Simulation summary

Within r2SCAN, Ba2CuIO6 [I4/mmm] is found to have an average atomic basin volume of barium from Bader analysis of 21.7 Å3, an average atomic basin volume of copper from Bader analysis of 10.0 Å3, an average atomic basin volume of iodine from Bader analysis of 9.3 Å3 and an average atomic basin volume of oxygen from Bader analysis of 12.7 Å3.
Within r2SCAN, ScZr4Zn [P4/mmm] is found to have an average atomic basin volume of scandium from Bader analysis of 15.7 Å3, an average atomic basin volume of zirconium from Bader analysis of 23.6 Å3 and an average atomic basin volume of zinc from Bader analysis of 21.1 Å3.